[r²SCAN] WV2Re2Al [Imm2, #44], superlattice, 1/1 stacking: electronic density of states near the Fermi level (within about 0.4 eV) = 0.577 states/eV per atom
[r²SCAN] Lu [P63/mmc]: electronic density of states near the Fermi level (within about 0.4 eV) = 1.468 states/eV per atom
[HSE] Sr2FeCuO4 [Amm2, #38], superlattice, 1/1 stacking: electronic density of states near the Fermi level (within about 0.4 eV) = 0.098 states/eV per atom, spin polarization near the Fermi level = 10.78 %, maximum site-projected spin moment = 3.425 μ_B
[optPBE-vdW] AuAlZn [P4/nmm, #129], superlattice, 3/3 stacking: electronic density of states near the Fermi level (within about 0.4 eV) = 0.348 states/eV per atom
[GGA-PBEsol] SrMg2CuIn [I4mm, #107]: electronic density of states near the Fermi level (within about 0.4 eV) = 0.603 states/eV per atom
[GGA-PBEsol] MgAlB4 [P6/mmm, #191], superlattice, 2/2 stacking: electronic density of states near the Fermi level (within about 0.4 eV) = 0.110 states/eV per atom
[GGA-PBEsol] ZrTiIr [Imma, #74]: electronic density of states near the Fermi level (within about 0.4 eV) = 0.797 states/eV per atom
[LDA] Zr4Mn3Rh [P4/mmm, #123]: electronic density of states near the Fermi level (within about 0.4 eV) = 1.167 states/eV per atom, spin polarization near the Fermi level = -39.90 %
[LDA] NbPd [P4/nmm]: electronic density of states near the Fermi level (within about 0.4 eV) = 0.788 states/eV per atom
[r²SCAN] Zr2CuAs2 [P63/mmc, #194]: electronic density of states near the Fermi level (within about 0.4 eV) = 0.504 states/eV per atom
[r²SCAN] MnFeCo2Si2 [Pmc21, #26], superlattice, 1/1 stacking: electronic density of states near the Fermi level (within about 0.4 eV) = 0.472 states/eV per atom, spin polarization near the Fermi level = -46.32 %, maximum site-projected spin moment = 3.366 μ_B
[GGA-PBEsol] HfMn2Co2Zn [P-4m2, #115], superlattice, 2/2 stacking: electronic density of states near the Fermi level (within about 0.4 eV) = 1.105 states/eV per atom, spin polarization near the Fermi level = -4.76 %, isotropic shear modulus μ (Hill approximation) = 69.17 GPa, VRH-averaged elastic modulus E = 185.1 GPa, maximum site-projected spin moment = 1.104 μ_B, ν_VRH = 0.338
[TASK] Sc4Au2ZnAl [R-3m, #166]: electronic density of states near the Fermi level (within about 0.4 eV) = 0.578 states/eV per atom
[GGA-PBEsol] Hf2OsAl3 [P63/mmc]: electronic density of states near the Fermi level (within about 0.4 eV) = 0.640 states/eV per atom
[TPSS] Zr4TaWAu2 [P4/mmm], 1 + 1 superlattice: electronic density of states near the Fermi level (within about 0.4 eV) = 0.927 states/eV per atom
[HSE] Zr2Ti2Ag [Cmme, #67], superlattice, 2/2 stacking (remark: doubtful: the cells may differ in a second way, such as a distortion that only some of them made, so their differences needn't come from the stated change): electronic density of states near the Fermi level (within about 0.4 eV) = 0.752 states/eV per atom
[r²SCAN] Ba2CrWNi2As4 [C222, #21], superlattice, 1/1 stacking: electronic density of states near the Fermi level (within about 0.4 eV) = 0.416 states/eV per atom, spin polarization near the Fermi level = 45.79 %, maximum site-projected spin moment = 3.379 μ_B
[HSE] Mn2Rh2Co2AlGa [P-4m2, #115], superlattice, 1/1 stacking: electronic density of states near the Fermi level (within about 0.4 eV) = 0.387 states/eV per atom, spin polarization near the Fermi level = -43.26 %, maximum site-projected spin moment = 3.913 μ_B
[r2SCAN+rVV10] TiMoS2Te2 [P3m1, #156]: electronic density of states near the Fermi level (within about 0.4 eV) = 0.360 states/eV per atom
[GGA-PBEsol] LuScCu2Si2 [P-3m1], 1 + 1 superlattice: electronic density of states near the Fermi level (within about 0.4 eV) = 0.440 states/eV per atom
[WC] TaNbFe4Pt2 [P4/mmm], 1 + 1 superlattice: electronic density of states near the Fermi level (within about 0.4 eV) = 0.894 states/eV per atom, spin polarization near the Fermi level = -46.35 %, maximum site-projected spin moment = 1.606 μ_B
[r²SCAN] TaNbCr2C2 [P3m1, #156]: electronic density of states near the Fermi level (within about 0.4 eV) = 0.496 states/eV per atom
[r²SCAN] Pd4Au [Immm, #71]: electronic density of states near the Fermi level (within about 0.4 eV) = 1.452 states/eV per atom
[TPSS] Zr2NbVC2N2 [Pmm2], 1 + 1 superlattice: electronic density of states near the Fermi level (within about 0.4 eV) = 0.418 states/eV per atom
[BLYP] BaLu2O2 [I4/mmm, #139]: electronic density of states near the Fermi level (within about 0.4 eV) = 0.527 states/eV per atom
[LDA+SOC] Sc4Os3Ru3Co2 [R-3m, #166], superlattice, 1/1 stacking: electronic density of states near the Fermi level (within about 0.4 eV) = 1.076 states/eV per atom, maximum site-projected spin moment = 0.217 μ_B, largest orbital moment magnitude on any atom = 0.020 μ_B
[LAK] Ti4NiPt [P4/mmm, #123], superlattice, 1/1 stacking: electronic density of states near the Fermi level (within about 0.4 eV) = 0.696 states/eV per atom
[HSE06+D3(BJ)] niobium diselenide [R-3m, #166]: electronic density of states near the Fermi level (within about 0.4 eV) = 0.421 states/eV per atom
[PBEsol+D3(BJ)] Ba2Cd [I4/mmm, #139]: electronic density of states near the Fermi level (within about 0.4 eV) = 1.038 states/eV per atom
[HSE] CdHgSe2 [P4/nmm], 2 + 2 superlattice: electronic density of states near the Fermi level (within about 0.4 eV) = 0.277 states/eV per atom
[optPBE-vdW] FeCoSi [Pnma, #62]: electronic density of states near the Fermi level (within about 0.4 eV) = 1.000 states/eV per atom, spin polarization near the Fermi level = -40.94 %, maximum site-projected spin moment = 1.836 μ_B
[LDA] Ba2ZrNbO6 [Pmma], 2 + 2 superlattice: electronic density of states near the Fermi level (within about 0.4 eV) = 0.161 states/eV per atom